First-principles data

MgHgSn2P4 in I-4
functional: WC
conduction-band effective mass: 0.05 mₑ

KNaGe2H6 in No. 6
functional: DFT-r2SCAN
static εr: 8.7

K3LuBrCl5 in No. 1
functional: DFT-HSE06
conduction-band effective mass: 0.44 mₑ

AgGeP in No. 160
functional: DFT-PBEsol
stiffness matrix element C13: 28.03 GPa
stiffness matrix element C33: 262.2 GPa
stiffness matrix element C44: 7.70 GPa
Poisson's ratio (Hill): 0.321

V4FeW3 in No. 229, applied [110]–[001] shear of +5.4%
functional: r2SCAN+rVV10
DOS within ~0.2 eV of EF: 0.476 states/eV per atom

Ru2PtNi in No. 47
functional: DFT-PBEsol
DOS within ~0.2 eV of EF: 1.432 states/eV per atom
avg. Fermi velocity vF: 2.984 10⁵ m/s
G_Hill: 143.9 GPa
isotropic Young's modulus in the Voigt–Reuss–Hill (VRH) scheme: 372.0 GPa
Poisson's ratio (Hill): 0.293
polycrystalline longitudinal elastic wave velocity vl: 5.830 km/s

Zr2PdAl3 in No. 166
functional: DFT-PBEsol
ρ0 × λ (∥ c): 12.31 10⁻¹⁶ Ω m²
Poisson's ratio (Hill): 0.260
polycrystalline longitudinal elastic wave velocity vl: 6.280 km/s
polycrystalline transverse sound velocity: 3.578 km/s
Debye temperature from elastic wave velocities: 460.3 K

Ti2GeAsTe2 in P-4m2
functional: r2SCAN+D3(BJ)
formation energy: -0.70 eV atom⁻¹